Simulation summary

crystal	functional	result
reaction TaH(Cp)* → Ta(Cp)* + H* on N-terminated ε-TaN(10-11)	rev-vdW-DF2	stretched Ta-H bond length in the TS geometry (bond breaking) 2.63 angstrom; absolute value of the transition-state imaginary frequency, frozen slab 451 cm⁻¹; Q_ads^TS (Bader, net) 0.34 e; zero-point energy correction to the forward activation energy -0.08 eV
dissociation of adsorbed TaH into adsorbed Ta and H on Si-terminated TaSi2(10-12)	rev-vdW-DF2	stretched Ta-H bond length in the TS geometry (bond breaking) 2.72 angstrom; absolute value of the transition-state imaginary frequency, frozen slab 305 cm⁻¹; Q_ads^TS (Bader, net) 0.00 e; zero-point energy correction to the forward activation energy -0.04 eV
reaction TaHF4* + H* → TaF4* + H2* on Al-terminated Al3Ta(110)	rev-vdW-DF2	stretched Ta-H bond length in the TS geometry (bond breaking) 1.92 angstrom; hydrogen–hydrogen distance in the transition state (bond being made) 0.94 angstrom; absolute value of the transition-state imaginary frequency, frozen slab 221 cm⁻¹; Q_ads^TS (Bader, net) -2.00 e; zero-point energy correction to the forward activation energy 0.01 eV